With r²SCAN+rVV10, we obtain for CaHPO3·H2O (P21/c) a monolayer thickness t (top to bottom atomic plane) of 5.74 angstrom, an interlayer d-spacing of the bulk of 7.07 angstrom and a closest atomic contact between neighboring layers of 1.75 angstrom.